Compound & System & Method & Remark & 300 °C reverse rate constant per site at unit coverages, log10(k/s⁻¹) \\
\hline
decomposition of Si$_{3}$H$_{8}$* to SiH$_{3}$SiH$_{2}$* + SiH$_{3}$* on t-MoSi$_{2}$(112) with Si termination and a precoverage of 6.5 Br/nm² & slab area 1.24 × 10⁻¹⁴ cm² per cell & harmonic transition-state theory on r²SCAN+rVV10//rev-vdW-DF2 & the same calculation in rev-vdW-DF2 missed its lab check on clean surfaces' barriers; the surface itself rearranges; the layer rearranges into a higher form than its reference, and a lower one may exist; the layer has a lower arrangement that the search missed; the barrier may be too high, as the path starts above the reactants' lowest state & -3.4 \\